First-principles data

Calculations on half-Heusler LiMgSb (substrate: Fe(110)) with r2SCAN+rVV10 yield an in-plane strain for the best simple epitaxial match to the iron (110) substrate of 12.5 % and a minimum matching area on Fe(110) within 2% lattice mismatch of 58 Å².